Computed values

- α-cristobalite SiO2(101) with a single-silanol density of 4.9 nm⁻², band of the symmetric O-H stretch of hydrogen-bonded OH2 bonded to La (one mode per cell) at the reacting site before the step La-O-H* + HfCl4 → La-O-HfCl3* + HCl (earlier: LaCp3 binds at O-H and loses Cp as CpH, then H2O replaces the grafted group's Cp with OH, releasing CpH (twice)), 1.6 nm² surface cell: r²SCAN+rVV10 (remark: such values missed their lab check in r2SCAN+rVV10; other bonds also changed, which the equation doesn't show; rough for a hydrogen-bonded group) Morse-estimated fundamental ν01 3395 cm⁻¹